DFT results

r2SCAN predicts that an ordinary bond between two Si atoms near the SiO$_{2}$/Si(001) boundary in model 3 (1.6 Å into the Si from interface 1, total charge 0, reaction: Si-Si + HCl → Si-Cl + H-Si) (remark: one path at one site in one model; not checked against measurements) has a ΔE = E$_{final}$ − E$_{initial}$ of 0.48 eV.

HSE06 predicts that an O vacancy near the interface of amorphous HfO2 on amorphous SiO2 (0.6 Å into the amorphous HfO2 from interface 2, total charge +2, reaction: H in the O vacancy + H on a nearby anion → the vacancy + H2) (remark: one path at one site in one model; may include a change elsewhere in the stack; the reactants have a lower arrangement; the products have a lower arrangement; not checked against measurements) has a ΔE = E$_{final}$ − E$_{initial}$ of 0.30 eV.

HISS predicts that near-interfacial oxygen vacancy in the GeO$_{2}$/Ge(001) system (0.6 Å into the amorphous GeO2 from interface 1, total charge 0, reaction: among the atoms of Ge-Ge + NH3, a step that breaks N-H and forms Ge-H) (remark: one path at one site in one model; an end point may not be fully relaxed; the path dips below its start; not checked against measurements) has a ΔE = E$_{final}$ − E$_{initial}$ of -0.12 eV.

HISS gives a regular Si-N bond near the nitridated SiO$_{2}$/4H-SiC interface on either polar face of 4H-SiC (0.3 Å into the amorphous SiO2 from interface 1, the Si face, (0001), of 4H-SiC against nitrided SiO2, total charge 0, reaction: Si-N + HF → Si-F + H-N) (remark: one path at one site in one model; an end point may not be fully relaxed; the path dips below its start; not checked against measurements) a ΔE = E$_{final}$ − E$_{initial}$ of 0.42 eV.

r2SCAN+rVV10 predicts that the arsenic dangling bond with two Ga back-bond neighbors near the interface between Al$_{2}$O$_{3}$ and As-terminated GaAs(001) (0.7 Å into the GaAs from interface 1, the upper As-terminated (001) face of GaAs against Al2O3, total charge 0, reaction: As-H + H′2 → As-H′ + HH′) (remark: one path at one site in one model; an end point may not be fully relaxed; the path dips below its end; not checked against measurements) has a ΔE = E$_{final}$ − E$_{initial}$ of -0.06 eV.

RPBE predicts that an O vacancy near the interface of SiO2 on Si0.75Ge0.25(001) strained to Si (0.9 Å into the Si0.75Ge0.25 from interface 1, total charge 0, reaction: among the atoms of Si-Si + NH3, a step that breaks N-H and forms Si-H) (remark: one path at one site in one model; not checked against measurements) has a ΔE = E$_{final}$ − E$_{initial}$ of -0.07 eV.

HISS predicts that a Ga DB (As_2O back-bonded) near Al$_{2}$O$_{3}$/In$_{0.5}$Ga$_{0.5}$As(001) with cation termination (0.5 Å into the In0.5Ga0.5As from interface 1, the upper cation-terminated (001) face of In0.5Ga0.5As against Al2O3, total charge 0, reaction: among the atoms of Ga• + HCl, a step that breaks As-In, In-O, O-Al and Cl-H and forms In-O, In-Cl, Ga-H and Al-O) (remark: one path at one site in one model; the reactants have a lower arrangement; not checked against measurements) has a ΔE = E$_{final}$ − E$_{initial}$ of -0.77 eV.

HSE06 predicts that Si DB with Si_2O backbonding near the HfO$_{2}$/Si(001) interface (0.6 Å into the Si from interface 2, the lower (001) face of Si against HfO2, total charge -1, reaction: Si-H + H in a bond of the channel → bare Si + H2) (remark: one path at one site in one model; the bonds that change differ from those named; an end point may not be fully relaxed; the path dips below its end; the reactants have a lower arrangement; this method missed its lab check) has a ΔE = E$_{final}$ − E$_{initial}$ of 0.32 eV.